DFT results

According to hybrid DFT (HSE06), Sc3InS6 [#141] has an enthalpy of formation of -1.8 eV/atom.

According to DFT (r2SCAN), Mg4PdGa3 [#25] has an enthalpy of formation of -0.3 eV/atom.

At the r2SCAN+rVV10 level, Pb4Sn11VTe16 [#8] shows a G of 24 GPa and a modulus of elasticity of 59 GPa.

According to r2SCAN+U, scaled to measurement, MgZn4Se5 [I-4] has a r2SCAN+U-derived photon energy of Mn(II) emission of 2.26 eV.

According to vdW-DF3-opt2, Sc2I3 [C2/m] has a D_calc of 4.67 g/cm^3 and an energy relative to the most stable decomposition products of 11 meV per atom.

At the DFT (r2SCAN) level, the (201) surface of Ba15CdO4F24 [Cm] shows a surface energy γ of 0.4 J/m².

According to PBE0, Li8TaNb7O24 [#146] has a calculated bandgap of 5.9 eV.

At the DFT (r2SCAN) level, a (20-1)-oriented surface of Pd4AuB [#15] shows a surface energy γ of 1.5 J/m².